First-principles data

PBEsol+D3 run on GaAl2BN4 [I-4] finished: hole mass (harmonic mean over directions) = 0.633 m_e
GGA-PBEsol run on In3GaP3As [Amm2, #38], neutral P vacancy defect (next to 4 In), simulation box of 32 atoms (remark: doubtful) finished: net spin moment of the cell = 0.220 μB, largest spin moment on one atom = 0.021 μB
r2SCAN+D3(BJ)+SOC run on intermetallic NbRhPtCu [I-4m2, #119], (100) face, 5.9 Å thick layer finished: calculated band gap = 0.00 eV
LAK run on potassium rhodium oxide KRhO2 [R-3m, #166], Pt-for-Rh substitution, 1 out of 7 (remark: doubtful: it includes the strain energy of another functional's geometry) finished: substitution energy = 2.22 eV